First-principles data

We ran r2SCAN on Al₂Hf₅N₃ (No. 166) and found that its density is 11.11 g/cm³, its energy above competing phases is 33 meV/atom, its cohesive energy is 6.71 eV/atom and its states at Fermi level is 0.34 per eV per atom. We ran r2SCAN on NaCd₂InTe₄ (No. 121) and found that its electron-phonon coupling λ with 0.1 holes per atom in r2SCAN is 0.58 and its logarithmic mean energy of the phonons that couple with 0.1 holes per atom in r2SCAN is 3.9 meV. When Fe₃CoGa (No. 166) is calculated with r2SCAN, with independent particles, the film's extinction coefficient k at 248 nm is 2.01 and the film's refractive index n at 248 nm is 1.60. We ran r2SCAN's bands fitted to HSE06's (with spin-orbit coupling) on GaAl2N3 (Cm) and found that its band gap of the bands used, in HSE06 with spin-orbit coupling is 4.68 eV. We ran r2SCAN on Cu2BeSnS4 (I-42m) and found that its lattice thermal conductivity in its best direction at 300 K by the Boltzmann equation in r2SCAN is 7.31 W/(m K) and its rise in the lattice thermal conductivity in r2SCAN at 300 K with one isotope of each element is 1.25 %. We ran r2SCAN on Mo₂AlC MAX phase (No. 194) and found that its density is 7.26 g/cm³, its energy above competing phases is 65 meV/atom, its cohesive energy is 5.79 eV/atom and its states at Fermi level is 0.43 per eV per atom. When Ho₄BS₃ (No. 166) is calculated with LDA (remark: 4f moments left out; the magnetic order is undecided), the net magnetic moment is 0.0 μB/atom. When K₅Na₃Ta₅Nb₃O₂₄ (No. 1) is calculated with MPB, on r2SCAN with the gap of HSE06, the shortest wavelength at which a waveguide's dispersion is anomalous is 696 nm. When Ca5VN5 (Pbcm) is calculated with AMSET (on r2SCAN's bands), the mobility of electrons in the photodiode is 36.5 cm²/(V s) and the mobility of holes in the photodiode is 5.0 cm²/(V s). We ran MPB, on r2SCAN with the gap of HSE06 on InGa₂N₃ (No. 36) and found that its least pitch of two waveguides at 1550 nm is 1795 nm. We ran r2SCAN on V3GaC2 (P63/mmc) and found that its shear modulus is 152 GPa and its Young's modulus is 370 GPa. We ran r2SCAN on the (118) surface of Pt2In (I41/amd) and found that its surface energy is 1.2 J/m2. When Os₂Ge₃ (No. 116) is calculated with r2SCAN, the calculated least direct gap is 1.02 eV. We ran r2SCAN on NaAlTi₃O₈ (No. 8) and found that its density is 3.82 g/cm³, its energy above competing phases is 3 meV/atom and its cohesive energy is 6.37 eV/atom. When Ti₄InC₂ (No. 63) is calculated with r2SCAN, the density is 5.65 g/cm³, the energy above competing phases is 125 meV/atom, the cohesive energy is 5.85 eV/atom and the states at Fermi level is 0.54 per eV per atom. When Ni2GaAl2 (P-3m1) is calculated with PBEsol, the shear modulus is 88 GPa and the Young's modulus is 220 GPa.